Compound & Method & Remark & Result \\
\hline
Mg-terminated KMgF3 (001)/TiAl (101) interface & r²SCAN+rVV10 & - & interfacial distance 2.30 angstrom \\
GaSe (0001) [P63/mmc]/Sb2Te3 (0001) [R-3m] & r²SCAN+rVV10 & - & work of interfacial separation 0.22 J/m2; minimum interfacial distance 3.72 angstrom; dipole-induced potential shift at the interface -0.05 eV \\
the interface of Au(001) on β-Ga2O3(100) & HSE06 & an idealized interface; the same calculation in r2SCAN failed its lab check on Si and Ge & electron SBH 0.49 eV; p-type Schottky barrier height 3.69 eV \\
K2S3 (010) [Cmc21]/4H SiC (11-20) & r²SCAN+rVV10 with HSE06 band edges & - & valence band discontinuity ΔEv (positive if higher in K2S3) 0.20 eV; conduction band discontinuity ΔEc (positive if higher in K2S3) -0.58 eV \\
W on diamond(111) & r²SCAN & - & interface energy E_int 3.85 J/m2 \\
Ni3C (01-12) [R-3c]/AlF3 (11-20) [R-3c] & r²SCAN+rVV10 & - & minimum interfacial distance 1.98 angstrom; dipole-induced potential shift at the interface -1.41 eV \\
P3121 GeO2(10-10) on Cmcm Ta3N5(110) & r²SCAN+rVV10 with HSE06 band edges & - & valence band discontinuity ΔEv (positive if higher in GeO2) -2.44 eV; conduction band discontinuity ΔEc (positive if higher in GeO2) 0.75 eV \\
crystalline ZrAlN2 gate electrode on Al2O3 & r²SCAN & a learned potential made the glass; this method failed its lab check & metal gate effective work function 3.149 eV \\
I-42d ZnGeAs2(110) on I-42d ZnSnP2(110) & r²SCAN+rVV10 with dielectric-dependent hybrid r²SCAN band edges & not checked against measurements & valence band discontinuity ΔEv (positive if higher in ZnGeAs2) 0.43 eV; conduction band discontinuity ΔEc (positive if higher in ZnGeAs2) -0.38 eV \\
Si0.7Hf0.3O2 in contact with 4H-SiC & r²SCAN & a learned potential made the glass & density of the dielectric 3.711 g/cm³; relative permittivity of the insulating film at optical frequencies 2.463 \\
Bi2Sn2O7 (110) [Fd-3m]/ZrO2 (110) [Pca21] & r²SCAN+rVV10 with HSE06 band edges & - & valence band discontinuity ΔEv (positive if higher in Bi2Sn2O7) 0.03 eV \\
crystalline Nb3MoN4 gate electrode on HfSiO4, interfacial oxygen 7 nm⁻² & r²SCAN with HSE06 band edges & a learned potential made the glass; doubtful & p-type Schottky barrier 2.49 eV \\
YNi2 (111) [Fd-3m]/GeO2 (101) [P42/mnm] interface & r²SCAN+rVV10 with HSE06 band edges & this method failed a lab check: a barrier's change between two metals on one substrate & n-type Schottky barrier -0.12 eV; p-type Schottky barrier 3.87 eV \\
InGaN2 (010) [Pmc21] [wurtzite (10-10)]/Ag2GeS3 (010) [Cmc21] & r²SCAN+rVV10 with HSE06 band edges & - & valence band discontinuity ΔEv (positive if higher in InGaN2) -0.07 eV; conduction band discontinuity ΔEc (positive if higher in InGaN2) -0.09 eV \\
HfS2 (0001) [P-3m1]/CdSe (110) [F-43m] & r²SCAN+rVV10 & - & work of interfacial separation 0.22 J/m2; minimum interfacial distance 3.32 angstrom; dipole-induced potential shift at the interface -0.01 eV \\
Pnma LaScO3(100) on monolayer WSe2 & r²SCAN+rVV10 & an idealized interface; this method failed its lab check & clamped-ion inverse interface capacitance 6.4 m²/F; interface contribution to EOT (frozen ions) 2.2 angstrom \\